Calculated properties

crystal	space group	case	functional	remark	result
As3TeY4	P6_3/mmc	Se replacing Te, 1 in 6	r2SCAN+SOC	doubtful: it includes the strain energy of another functional's geometry	substitution energy -0.67 eV
Al2BeN4Si	I-42m	Zn replacing Al, 1 in 16	r²SCAN	-	net spin moment of the cell 1 μB; largest spin moment on one atom 0.125 μB
BiCaIn2	P4/mmm	neutral Ca-site vacancy, 32-atom cell	PBEsol	doubtful	density of states within about 0.4 eV of the Fermi level 0.468 states/eV per atom
(100) GdScSi surface	I4/mmm	8.3 Å film	PBEsol	-	surface energy 1.38 J/m2